With MACE-MPA-0 (machine-learned potential), we obtain for orthorhombic PbSiGe2 in Pmm2 a volume of 26.5 Å³ per atom. With DFT (LDA), we obtain for 1T-titanium disulphide ((0001)-plane biaxial strain: -1%) a lowest zone-centre optic mode frequency (negative when imaginary) of 209.2 cm⁻¹.